| Formula | Space group | Case | Method | Remark | Result |
|---|---|---|---|---|---|
| C₆H₁₆CoN₁₀O₈ | P-1 | +2.4% (001) biaxial strain | PBEsol+DMFT | - | largest persistent d-electron local moment in the paramagnet 2.885 μ_B; largest instantaneous d-shell moment m_inst 2.905 μ_B |
| lutetium copper oxide LuCuO₂ | R-3m | ε_[1-100] = -0.8%, uniaxial | MACE-MPA-0 (machine-learned potential) | - | strain energy 0.460 meV atom⁻¹; uniaxial normal stress (compression negative) -1.241 GPa |
| C₂H₉N₄O₄P | Cc | at 1 GPa | r2SCAN+D4 | doubtful | m_e* 3.98 m0 |
| Au₄Ag₂In₃ intermetallic | C2/m | - | rVV10 | - | DOS within ~0.2 eV of E_F 0.293 states/eV per atom |
| Sc3VCo4 | P4/mmm | - | r2SCAN | - | crystallographic density D_x 6.184 g/cm^3; average nearest-neighbor distance 2.577 Å; cell length a 2.987 Å; unit-cell edge length c 12.69 Å; mean distance between the vanadium site and the 8 closest atoms 2.461 Å |
| Cd₃LaZr₂ intermetallic | P4/mmm | - | rVV10 | - | DOS within ~0.2 eV of E_F 1.074 states/eV per atom |
| TiNiZn5 | P4/mmm | +1.6% biaxial strain in the (001) plane | WC | - | DOS within ~0.2 eV of E_F 0.424 states/eV per atom |
| Li₂HgSiSe₄ | Pmn2₁ | - | r2SCAN | - | formation energy -0.9 eV per atom |
| U3Si | I4/mcm | +2.4% biaxial strain in the (100) plane | HSE06 | doubtful: the average over energy may be far from the value at the Fermi level itself, and can even change the other way | DOS within ~0.2 eV of E_F 1.022 states/eV per atom |
| TiGa₃ intermetallic | Pm-3m | - | r2SCAN | - | compression modulus 105 GPa |
| lead cadmium sulfide PbCd₂S₃ | P3m1 | - | r2SCAN | - | m_e* 0.82 m0 |
| SnSi₃O₈ | C2 | - | N12 | - | calculated minimum direct band gap 4.028 eV |
| lanthanum copper phosphide LaCuP | P6₃/mmc | - | PBEsol | - | V/N 19 Å^3/atom |
| tungsten manganese aluminum boride WMn₂AlB₄ | Pmmm | - | PBEsol | - | formation energy -0.4 eV per atom |
| Hg₄ZnSeTe₄ | R3m | ε_[0001] = +0.5%, uniaxial | GAM | doubtful: the differences between the cells may be largely numerical noise or rounding | strain energy 0.059 meV atom⁻¹ |
| Cs2LiNF6 | Fm-3m | at 6 GPa | GW (G₀W₀@PBEsol) | - | calculated minimum direct band gap 5.301 eV |